Computed values

When Hg on Al's site in alpha-Al2O3 (R-3c) (charge 0, spin 1/2, about C1 symmetry, nucleus: Hg with 6 O at 2.05 to 2.31 Å, part of the defect, 2.2 Å from the atom with the most spin) is calculated with HSE06 (remark: the isotropic part lacks core polarization), the principal ¹⁹⁹Hg hyperfine value (smallest in size) is -1162 MHz, the principal ¹⁹⁹Hg hyperfine value (middle in size) is -1527 MHz and the principal ¹⁹⁹Hg hyperfine value (largest in size) is -1656 MHz.